We ran HSE03 on Sc5GeTe4 (100) (I4/m) (4.6-Å-thick slab) and found that its D(E) averaged from about 0.2 eV below to about 0.2 eV above EF is 0.478 states/eV per atom. We ran PBEsol on the (110) surface of Ta2MnFe (P4/mmm) (6.4 Å film) and found that its D(E) averaged from about 0.2 eV below to about 0.2 eV above EF is 0.955 states/eV per atom, its spin polarization P close to the Fermi level is -35.33 % and its maximum atom-resolved spin moment is 0.740 μ_B. We ran HSE06 on a neutral Au-site vacancy (10-fold site) in CaScAu4Al2 (R-3m) (32-atom supercell, referenced to the pure elements) (remark: doubtful: it includes the strain energy of another functional's geometry) and found that its formation energy E_f is 0.75 eV. When CaZrO3 (010) (Cmcm) (10.3-Å-thick slab) is calculated with PBEsol, the E_surf is 1.57 J m-2. When a neutral Li interstitial in La2ScFeO6 (P-1) (30-atom cell) is calculated with TASK (remark: not the ground state), the total spin magnetic moment of the cell is 14 μ_B and the maximum atom-resolved spin moment is 4.151 μ_B. When the (11-20) surface of MgPbS2 (R-3m) (3.9 Å film) is calculated with PBEsol, the valence band maximum below the vacuum level is 5.39 eV. We ran MS0 on a Nb-for-In substitution in chalcopyrite AgInSe2 (I-42d) (1 in every 8 substituted) and found that its total spin magnetic moment of the cell is 1.926 μ_B and its maximum atom-resolved spin moment is 1.302 μ_B. When MgPt2Si2 (010) (C2/m) (3.4-Å-thick slab) is calculated with r2SCAN, the E_surf is 1.93 J m-2. When a neutral N-site vacancy in a sheet of PdN2O6 (36-atom supercell, referenced to the pure elements) is calculated with SevenNet-l3i5 (machine-learned potential), the formation energy E_f is 1.82 eV. When a neutral O vacancy (site 1 of 3) in FeTeO3F (P21/c) (48-atom cell) is calculated with PBEsol (remark: not the ground state), the total spin magnetic moment of the cell is 38 μ_B and the maximum atom-resolved spin moment is 3.871 μ_B. When AcLaTl2Te3Se (Pm) is calculated with HSE06, the ΔHf is -1.40 eV per atom. We ran vdW-DF on a neutral La-on-Pd antisite (site 1 of 3) in La2Pd4Zn3In (P-4m2) (30-atom cell) and found that its D(E) averaged from about 0.4 eV below to about 0.4 eV above EF is 0.651 states/eV per atom. We ran WC on HgMgZn2Te4 (Pm) and found that its ΔHf is -0.36 eV per atom. We ran PBEsol on BeZnTe2 (010) (Pna21) (4.1-Å-thick slab) and found that its E_surf is 0.33 J m-2. We ran PBEsol on CoNiAl3 (010) (Imm2) (3.6-Å-thick slab) and found that its electron work function is 4.44 eV. When Ir2CoPt (11-20) (R3m) (8.1-Å-thick slab) is calculated with HSE06, the D(E) averaged from about 0.2 eV below to about 0.2 eV above EF is 0.510 states/eV per atom, the spin polarization P close to the Fermi level is 11.19 % and the maximum atom-resolved spin moment is 2.468 μ_B.